Simulation summary

Compound & Symmetry & Case & Theory & Remark & Result \\
\hline
molybdite (molybdic anhydride) & - & tungsten interstitial ($\mathrm{W_{i}}$) & HSE06 & a lower state may be missing; spin-orbit coupling matters here, and is left out; less sure for a partly filled d or f shell; a charge may not be stable; the host's gap is unsure; this method missed its lab check & transition level ε(3+/2+) measured from the VBM 2.52 eV; transition level ε(3+/2+) measured down from the CBM 1.00 eV; transition level ε(2+/+) measured from the VBM 2.71 eV; transition level ε(2+/+) measured down from the CBM 0.81 eV \\
single Mo impurity atom in densified SiO$_{2}$ glass & - & mean of per-cell minimum-energy sites & DD-PBE0 on r2SCAN geometries & not checked against measurements; the glass is a bond-switching model & transition level ε(3+/2+) measured from the VBM 3.41 eV; transition level ε(2+/+) measured from the VBM 5.22 eV; transition level ε(+/0) measured from the VBM 6.18 eV \\
IGZO (ZnInGaO$_{4}$) & R3m & gadolinium substituting for zinc (GdZn), ordered cell, q = +1, no phonon-electron scattering, n$_{def}$ = 1e20 cm⁻³, isotropic average & PBEsol (partly with r2SCAN force constants) + T-matrix and Boltzmann transport & the same calculation in r2SCAN missed its lab check on dopants that give free carriers; the defect's scattering is probably a little low; the real, disordered material conducts heat much less well; probably a little high, from the phonon mesh & relative lowering of the 300 K lattice thermal conductivity 32 %; defect-induced thermal resistivity at 300 K 20 m K/kW \\
interstitial O near the SiO$_{2}$/Si$_{0.75}$Ge$_{0.25}$(001) interface, with the Si$_{0.75}$Ge$_{0.25}$ strained to Si & - & 1.9 Å inward from interface 1 in amorphous SiO$_{2}$, bonded to 1 Ge + 2 Si at q = +1 and to 2 Si at q = -2 & TASK & one site in one model; not converged with the cell's size; the same calculation in HSE06 missed its lab check & spacing of the (q/q−1) and (q+1/q) charge transition levels, U_eff = ε(q/q−1) − ε(q+1/q), at q = -1 -0.83 eV \\
Ruddlesden-Popper Sr4Ti3O10 with 1 La for Sr and 1 Na for Sr in 2 formula units & - & lowest arrangement found, stress-free, space group P1, the ideal Ruddlesden-Popper cell's axes a ≤ b, single domain at 0 K and fixed strain & PBEsol & the same calculation in r2SCAN+rVV10 missed its lab check; the Ruddlesden-Popper cell can't hold tilts that may lower it; the cell is polar, so this may be a frozen ferroelectric's response & average static permittivity ⟨ε$_{s}$⟩ 108; total (electronic + ionic) dielectric constant along a 157; static relative permittivity along the b axis 139; c-axis static dielectric constant 27.8 \\
clean (11$\bar{2}$0) surface of the 4H polytype of SiC & - & surface Si atom (bonded to 3 C, and to C of the adsorbate; 0.1 Å below the adsorbate-free surface's top heavy atom) beside intact adsorbed acetylacetone (enol), adsorbate coverage of 0.93 per nm² & HSE06 ΔSCF on r2SCAN+rVV10 geometries & at best metastable, as a reacted form is lower & binding energy E$_{b}$ of the silicon 2p3/2 level with respect to the vacuum level of the surface without adsorbates (calibrated to one measured line) 105.17 eV; Si 2p3/2 CLS relative to the substrate component -0.39 eV \\
aluminium nitride (AlN) & - & zinc–titanium defect pair (ZnAl–TiAl), charge +1, spin 1/2, about Cs symmetry, nucleus: Al with 4 N at 1.87 to 1.91 Å, 1.91 Å from the atom with the most spin & DD-PBE0 on HSE06 geometries & - & ²⁷Al nuclear quadrupole coupling constant (NQCC) 4.74 MHz; Voronoi atomic spin population ρ -0.001 electrons \\
amorphous In-Ga-Zn-O (In:Ga:Zn = 3:2:1) & - & In atom (bonded to 5 O; 3.78 Å from the defect) at an O vacancy holding two H (charge +2; as one H on metal and a hydroxyl; the missing O was bonded to 2 In, 1 Ga and 1 Zn; nearest metals Zn at 1.8 Å, Ga at 1.9 Å, In at 2.8 Å, In at 2.8 Å and In at 3.2 Å) & LAK on r2SCAN geometries & such values missed their lab check, which had only other elements; a learned potential made the glass & ¹¹⁵In NMR quadrupolar coupling parameter C_Q 270 MHz \\
aluminium (Al) & Fm$\bar{3}$m & atomic fluorine adsorbed on the (111) surface, unreconstructed vicinal (332), close-packed B-type steps (triangular microfacet), terrace width 13.1 Å, one F per 8.5 Å of step length, F at a step site bound to 1 step-edge Al & RPBE on rescaled PBEsol geometries & not checked against measurements & energy relative to the most stable terrace site -0.37 eV \\
GaN(10$\bar{1}$0) with all Ga on-top sites singly occupied by NH$_{2}$ and all N on-top sites by H & - & band of the antisymmetric Ga-N stretch of NH bonded to three Ga (mixed with the Ga-N stretch of NH2 bonded to Ga; 11 modes per cell), 1.0 nm² supercell & rev-vdW-DF2 & not checked against measurements; less sure, as it couples to atoms that were held & IR intensity per cell with the field normal to the surface 12 km/mol \\
Ni2Si & Pnma & B migration by the interstitial mechanism, at the highest saddle for diffusion within the (100) plane, B next to 4 Ni and 2 Si & r²SCAN & rough, from a coarse k-mesh & relaxation volume ΔV$_{rel}$ 10.3 Å3 \\
Si at the Σ3 (111)[1-10] symmetric tilt grain boundary in bcc Ta & - & one solute atom per 0.76 nm² & PBEsol & only its sign in r2SCAN was checked against measurements & Rice-Wang change in cleavage work per impurity atom (negative when embrittling), impurity left in place on cleavage 0.38 eV \\
the gas-phase ligand exchange Rh(Me-amd)(CO)2 + Si2H6 → RhH(CO)2 + CH3NC(CH3)N(CH3)SiH2SiH3 & - & Me-amd: N,N'-dimethylacetamidinate & PBE0-D3(BJ)//ωB97X-D3(BJ) & not checked against measurements & enthalpy of reaction at 298 K 76.5 kJ mol⁻¹ \\
clean Ge(001)-(2×1) surface & - & reaction GeH4(g) → GeH3* + H* (dissociative adsorption; GeH3 goes to the B atom and H to the Ge atom) at the two atoms of one dimer (bare Ge and bare B), surface cell area 2.56 nm² & r2SCAN+rVV10 & the saddle may be that of another motion & transition-state interatomic distance of the Ge–B bond made in the reaction 3.28 Å; transition-state interatomic distance of the H–Ge bond made in the reaction 3.09 Å; TS bond length of the Ge–H bond that is cleaved 1.55 Å; lower bound on the magnitude of the imaginary frequency at the transition state 148 cm-1 \\
polar orthorhombic (Pca21) HfO2 with Be on 3.12% of the cation sites and compensating vacancies on 1.56% of the O sites & - & (001) film at -2% biaxial strain, one quasi-random Hf31BeO63 cell, uniform polarization reversal through the tetragonal structure & LDA & not checked against measurements; the tetragonal structure is distorted & barrier height for polarization switching 55.8 meV per formula unit; energy difference between the reversed and initial states at fixed dopant positions 3.4 meV per formula unit; c-axis spontaneous polarization, half the polarization change on switching 57.6 μC/cm2 \\
rutile TiO$_{2}$, clean (110) surface & - & ordered monolayer of the phosphonic acid C6H6F9O3P (R-PO(OH)2 → RPO3H* + H*, R = 1H,1H,2H,2H-perfluorohexyl, H* on a surface anion) & BEEF-vdW on rev-vdW-DF2 geometries & this kind of calculation missed its lab check; sensitive to the slab's thickness; at one density or more, protons moved, so the layer isn't quite the equation's product & most stable coverage by energy per molecule (among 2.09, 2.61 and 3.49) 2.09 molecules/nm² \\
corundum (aluminum(III) oxide) & - & carbon diffusing interstitially, path: the lowest for long-range travel, charge +4 & HSE06 & depends on the cell's size; a rival form or path lies close; not checked against measurements & migration volume (positive if pressure raises the barrier) 4.0 Å3; rate of change of the diffusion barrier with equibiaxial tensile strain in the (001) plane -311 meV/%; lower limit over orientations of the slope of hopping barrier versus tensile strain, uniaxial loading along [100] -196 meV/%; maximum strain derivative of the migration barrier over orientations, uniaxial stress along [100] (tensile strain positive) 2 meV/% \\
Zn/O co-substituted zinc-blende Al$_{0.67}$Sc$_{0.33}$N with cation-site Zn and anion-site O fractions of 8.33% and 8.33% respectively & - & zero stress, one Al$_{28}$Sc$_{16}$Zn$_{4}$N$_{44}$O$_{4}$ special quasirandom structure (SQS) & r2SCAN+rVV10 & - & CN_eff(N) 3.8; average bond length of N 1.950 Å; CN_eff(O) 3.6; average bond length of O 2.010 Å \\
aqueous cleavage of the Ti-N bond of Ti(NH2)3-NHTi(NH2)3 (a cluster model of a nitrogen-rich nitride of Ti) by HF2⁻ & - & microsolvated by 3 additional H2O, etchant at 1 M, associative route (new group binds the metal first), not the lowest identified & LC-ωPBE-D3(BJ)/SMD//B3LYP-D4 & this method missed its lab check; the metal has fewer neighbors than in many solids, so may react far more easily than its film; the metal may hold too few waters; ωB97M-V's barriers on metals are below measured ones; forms with a further bridge, which can be much lower, were left out & Gibbs energy of activation at 25 °C taken as the largest increase from the reactants or any preceding minimum 61.1 kJ mol⁻¹ \\
gaseous GaCl2I & - & name: dichloroiodogallium & binary-encounter-Bethe (BEB) theory on Hartree-Fock orbitals with an ωB97M-V threshold & this method missed its lab check & peak value of the total electron ionisation cross-section Q$_{ion}$ 13.3 Å² \\
initially bare β-Si$_{3}$N$_{4}$(10$\bar{1}$0) surface at an adsorbed H coverage of 6.0 nm⁻² & - & surface unit cell of 1.32 nm² & r2SCAN+rVV10 & a rebuilt layer, which a real surface needn't reach & mean net atomic charge (Bader) before modification, surface Si that gains 1 added H neighbors 3.12 e; mean Bader charge of surface Si bonded to 1 added H, after modification 3.13 e; pre-modification average Si–N back-bond distance (bonds that remain unbroken) at surface Si sites that bind 1 added H 1.666 Å; mean bond distance from surface Si carrying 1 added H to its back-bonded N neighbours, intact bonds, after modification 1.731 Å \\
the gas-phase reaction Ru(cyclo[CHCHCHCHN])(EtCp) + Si(NH2)4 → Ru(cyclo[CHCHCHCHN])(NHSi(NH2)3) + EtCpH & - & second reactant: a molecular model of an amino group; surface modeled: silicon nitride; EtCpH: 1-ethylcyclopentadiene & ωB97M-V//ωB97X-D3(BJ) & another of the model's groups binds in the highest saddle, which may lie too low & Eckart transmission coefficient for the highest-energy transition state at 100 °C 1; Eckart transmission coefficient for the highest-energy transition state at 200 °C 1; Eckart transmission coefficient for the highest-energy transition state at 300 °C 1; Eckart transmission coefficient for the highest-energy transition state at 400 °C 1 \\
pristine amorphous HfO$_{2}$ surface & - & etch step SOCl2(g) → Cl (on 1 Hf) + SOCl (on 1 Hf and 1 O), with the surface's O-Hf formed, and Hf-O parted (SOCl2 breaking its S-Cl bond), surface unit cell of 1.19 nm² & r2SCAN+rVV10 & not checked against measurements; one patch of a glass that a learned potential made & pre-reaction adsorption energy, negative for a bound state -1.41 eV; reaction energy from the separated reactants to the product -2.88 eV \\
hydrogen interfacial diffusion at the coincidence-lattice interface of Mo(110) against Ru(0001) & - & 15:16 coincidence cell, rotation angle 24.7°, Ru strained by 3% and 0.9% & r²SCAN & this method missed its lab check; an idealized interface & E(substitutional H) − E(most stable H state there) 1.50 eV; relative stability of the H interstitial (energy above the lowest-energy H state there) 0.00 eV \\
GaN (hexagonal, P63mc) with 6.25% P occupancy on the N site (2.7×10²¹ cm⁻³) & - & without spin-orbit coupling, periodic arrangement of neutral dopant atoms, undoped bulk r2SCAN cell dimensions & TASK on r2SCAN geometries & not checked against measurements & impurity scattering potential for electrons (rms matrix element times cell volume) at q = 0.61 Å⁻¹ and 1.21 eV from the conduction band edge 45 eV Å³ \\
Ca-doped InAs (F-43m, 2.8×10²⁰ cm⁻³, 1.56% of In sites substituted) & - & periodically arranged neutral impurities, cell dimensions from r2SCAN+rVV10 for the undoped crystal, no spin-orbit interaction & TASK on r2SCAN geometries & the same calculation in HSE06 missed its lab check & theoretical energy gap change due to doping, between the band edges of host character 0.050 eV \\
amorphous In-Ga-Zn oxide (In:Ga:Zn = 2:1:3) & - & O atom (bonded to 1 In, 1 Ga and 1 Zn at 1.83 to 2.17 Å), defect-free, quenched sample 7 & r²SCAN & such values missed their lab check; a learned potential made the glass & ¹⁷O quadrupolar coupling constant C_Q 3.34 MHz; asymmetry parameter of the nuclear quadrupole interaction 0.45 \\
monoclinic zirconium(IV) oxide & - & oxygen–niobium defect pair ($\mathrm{O_{i}}$–$\mathrm{Nb_{Zr}}$), charge -2, spin 1/2, about C1 symmetry, nucleus: Zr with 7 O at 2.05 to 2.38 Å, 3.42 Å from the atom with the most spin & DD-PBE0 on HSE06 geometries & hardly checked against measurements for such a metal; the isotropic part lacks core polarization & ⁹¹Zr anisotropic hyperfine coupling constant b (A∥ = a + 2b) 0.45 MHz \\
amorphous In-Ga-Zn-O (In:Ga:Zn = 10:1:1) & - & O atom (bonded to 2 In and 1 Ga; 3.23 Å from the defect) at an O vacancy holding two H (charge 0; as two H on metals; the missing O was bonded to 2 Ga and 1 Zn; nearest metals Ga at 1.6 Å, Ga at 2.1 Å, Zn at 2.1 Å, Ga at 3.2 Å and In at 3.5 Å) & LAK on r2SCAN geometries & such values missed their lab check; a learned potential made the glass; includes a lasting rearrangement of the glass & ¹⁷O quadrupolar coupling constant C_Q 4.57 MHz \\
zirconium(IV) carbide (ZrC) & Fm$\bar{3}$m & F at a vacancy trap on the C sublattice, fluorine absorbed from gaseous F$_{2}$ at a site bordered by 6 Zr, counting the cost of creating the vacancy by moving one C to its elemental phase & r2SCAN+rVV10 on rescaled r2SCAN geometries & not checked against measurements & energy of solution ΔE$_{sol}$ (ZPE not included) -4.06 eV; energy of dissolution (r2SCAN ZPVE included) -4.05 eV \\
HfZrO4 & Pc & Co on Hf's site, polar orthorhombic phase, Hf and Zr in alternate (001) planes, charge -3, spin 1, about C1 symmetry, nucleus: Co with 3 O at 2.02 to 2.09 Å, part of the defect and with the most spin & DD-PBE0 on HSE06 geometries & - & Voronoi atomic spin population ρ 2.032 electrons \\
Pca21-phase Hf$_{0.5}$Zr$_{0.5}$O$_{2}$ with strontium on 3.12% of its cation sites, 1.56% of its O sites vacant to compensate and a further 1.56% vacant without compensation & - & zero external stress, one Zr$_{16}$Hf$_{15}$SrO$_{62}$ SQS supercell, one domain, index 1 for the long axis and 3 for the polar axis, pointing along P relative to fluorite & r2SCAN+rVV10 & not checked against measurements & piezoelectric stress constant e33 -1.09 C/m2; piezoelectric stress constant e31 -0.94 C/m2; piezoelectric stress constant e32 -1.26 C/m2; piezoelectric stress constant e15 0.01 C/m2; piezoelectric stress constant e24 0.75 C/m2 \\